At the LDA level, VS2 (P-3m1) shows a density of electronic states g(E) within roughly 0.2 eV on either side of the Fermi level of 0.681 states/eV per atom and a mean Fermi velocity ⟨vF⟩ of 3.454 10⁵ m/s.

At the GGA-PBEsol level, TaNb2C3 (Immm) shows a density of electronic states g(E) within roughly 0.2 eV on either side of the Fermi level of 0.330 states/eV per atom.